When the etch step (*Si)2(*SiH)SiBr + HCl(g) → (*Si)2SiBrCl + *SiH2 (HCl breaking the Si-Si dimer bond) on Si(100)-(2×1), with one H on each dimer atom (1.18 nm² cell) is calculated with HSE06-D3(BJ)//r2SCAN+rVV10 (remark: its k-points omit Γ, so the gap may be too wide), the calculated band gap of the thin slab before the reaction step, including surface states is 2.10 eV, the slab valence band maximum (VBM) including surface states, relative to vacuum, before reaction is -5.72 eV, the lowest unoccupied orbital energy of the initial slab on the absolute vacuum scale is -3.61 eV, the calculated thin-slab E_gap incl. surface states after reaction and desorption of any volatile product is 2.16 eV, the position of the slab's highest occupied electronic level after the step and loss of any gaseous product (vacuum level set to zero) is -5.69 eV and the slab LUMO energy vs. vacuum after reaction, with any gas-phase product removed is -3.53 eV.
We ran HSE06-D3(BJ)//r2SCAN+rVV10 on the etch step (*O)3ZrF + HF(g) + H2O(g) → (*O)2ZrF2···*OH + H2O(g) (HF adding across the Zr-O back bond, with H2O as the proton's relay; Zr in place of the reacting Si atom) on hydroxylated α-cristobalite SiO2(101) (4.9 OH/nm², single silanols) (A_cell = 1.63 nm²) and found that its calculated band gap of the thin slab before the reaction step, including surface states is 7.64 eV, its slab valence band maximum (VBM) including surface states, relative to vacuum, before reaction is -9.11 eV, its lowest unoccupied orbital energy of the initial slab on the absolute vacuum scale is -1.47 eV, its calculated thin-slab E_gap incl. surface states after reaction and desorption of any volatile product is 7.24 eV, its position of the slab's highest occupied electronic level after the step and loss of any gaseous product (vacuum level set to zero) is -9.27 eV and its slab LUMO energy vs. vacuum after reaction, with any gas-phase product removed is -2.03 eV.
We ran HSE06-D3(BJ)//r2SCAN+rVV10 on the etch step F2(g) → F (on a further Ge) + F (on the site's own Ge), with none of the surface's bonds parted (the first reaction of F2 near the Ge-Ge back bond of (*Ge)2GeF2; once the site has reacted with 1 HF) on H-Ge(100) surface (2×1, 1 H on each dimer atom) (A_cell = 1.28 nm²) (remark: its k-points omit Γ, so the gap may be too wide) and found that its calculated band gap of the thin slab before the reaction step, including surface states is 1.83 eV, its slab valence band maximum (VBM) including surface states, relative to vacuum, before reaction is -5.45 eV and its lowest unoccupied orbital energy of the initial slab on the absolute vacuum scale is -3.62 eV.
We ran r2SCAN+rVV10 on the etch step *Si + *NH2 + HCl(g) → *Si-Cl + NH3(g) (HCl turning NH2 into NH3; once the site has reacted with 2 HCl) on pristine β-Si3N4(0001) (A_cell = 1.50 nm²) (remark: the surface is metastable, as it has a lower form) and found that its calculated thin-slab E_gap incl. surface states after reaction and desorption of any volatile product is 2.25 eV.